formula  space group  system  method  remark  result  experimental value
GaSb  -  atomically thin sheet, 2L, parallel, top-layer Sb over bottom-layer Ga  r²SCAN+D3(BJ)  -  cell parameter a 3.483 Å; average nearest-neighbour interatomic distance 2.751 Å; out-of-plane distance between the outermost atoms 15.05 Å; vertical separation of the two layer centers 9.333 Å  -
SnSe₂  -  atomically thin sheet, 180°-twisted bilayer, Se-on-Se stacking  r2SCAN  -  ionization potential (IP) 6.3 eV  -
WSSe  -  atomically thin sheet, bilayer, one layer rotated by 180°, S directly above W  LDA  doubtful  ionization potential (IP) 4.6 eV  -
Al₃Ga₃Sb₂As₄  No. 6  superlattice period 1 + 1  PBE  -  ΔHf -0.3 eV per atom  -
ordered Mo₀.₅W₀.₅Se₀.₂₅Te₁.₇₅  No. 6  superlattice period 1 + 1  PBE  doubtful  electron effective mass m* 0.55 m0  -
SrCoO2  P4/mmm  -  BLYP  -  ΔHf -2.0 eV per atom  -
hexagonal close-packed Li  -  -  PBEsol  -  calculated Eg 0.0 eV  Li (bcc, Im-3m): band gap = 0 eV (a metal, no gap)
BiSbSe₂Te  -  atomically thin sheet, bilayer, one layer rotated by 180°, Se directly above Sb  HSEsol  doubtful  electron affinity χ 4.7 eV  -
CdBr2  -  sheet, two layers, parallel, Br over Cd  rev-vdW-DF2  -  ionization potential (IP) 7.4 eV  -
Hf₂TiCrN₄  No. 164  superlattice period 1 + 1  LDA  doubtful: it includes the strain energy of another functional's geometry  ΔHf -1.4 eV per atom  -
TaS2  -  sheet, two layers, parallel, S over a hollow  LDA  -  density of states within about 0.2 eV of the Fermi energy 0.725 states/eV per atom; bilayer E_bind per unit area 0.353 J m-2  -
Y₂Te₂Se  -  atomically thin sheet, bilayer, one layer rotated by 180°, Te directly above Y  PBE+D3(BJ)  doubtful  ionization potential (IP) 5.7 eV  -
CsLuSeS  No. 11  superlattice period 2 + 2  r2SCAN  doubtful  electron effective mass m* 0.44 m0  -
ordered Cd₀.₂₅Mg₀.₇₅Se  No. 8  -  PBE+D3(BJ)  doubtful: it includes the strain energy of another functional's geometry  ΔHf -1.1 eV per atom  -
SrZnF₄  No. 123  -  WC  -  calculated Eg 4.0 eV  -
ordered Ga₀.₅Al₀.₅Sb  No. 8  -  WC  doubtful: it includes the strain energy of another functional's geometry  ΔHf -0.1 eV per atom  -
Sc₂In₂AlGaN₆  No. 8  superlattice period 1 + 1  PBEsol0  -  calculated Eg 3.5 eV  -
ordered Pb₂CSi₀.₅Ge₀.₅  No. 6  superlattice period 2 + 2  WC  -  cell volume per atom 25 A^3/atom  -
MnFe3Pt2Co2  Amm2  -  PBEsol  -  density of states within about 0.4 eV of the Fermi energy 1.059 states/eV per atom; spin polarisation in the vicinity of the Fermi level -22.85 %; maximum site-projected spin moment 3.182 μB  -
TiSe₂  -  atomically thin sheet, 2L, parallel orientation, Se eclipsing Se  PBE+D3(BJ)  -  bilayer E_bind per unit area 0.343 J m-2  -
HfBiZn  Pmmn  2 + 2 superlattice  PBEsol  -  density of states within about 0.4 eV of the Fermi energy 0.504 states/eV per atom  -
YLuO₃  No. 156  superlattice period 1 + 1  PBE  -  bulk modulus B0 146 GPa  -
BaPBr  No. 9  -  SevenNet-l3i5 (machine-learned potential)  doubtful: it relaxed to a cell whose proportions differ from the given one's by over 8%  bulk modulus B0 28 GPa  -
V₂TaTiC₄  No. 10  superlattice period 1 + 1  AM05  doubtful: it includes the strain energy of another functional's geometry  ΔHf -0.6 eV per atom  -